Computed values

With PET-OMAD-S (machine-learned potential), we obtain for the point defect Cd(In) in Sc2InAlC in P4/mmm (1-in-6 replacement) an energy of substitution of 0.5 eV.
With rVV10, we obtain for the point defect Se(S) in Zr2PS2 in R-3m (1-in-14 replacement) an energy of substitution of 0.5 eV.
Calculations on the point defect Hf(Zr) in ZrTiSe4 in P2/m (1-in-4 replacement) with vdW-DF2 yield an energy of substitution of 0.1 eV.
With r2SCAN meta-GGA, we obtain for the point defect Pt(Ni) in PdNi2Se2 in C2/m (1-in-16 replacement) an energy of substitution of 0.5 eV.